isolated neutral V–Co diatomic system, lowest electronic state found, head-on collision, vs. center-of-mass energy by scalar-relativistic CCSD(T) (remark: not checked against measurements; a point of its curve is missing) => distance of closest approach (at 30 eV) 1.102 Å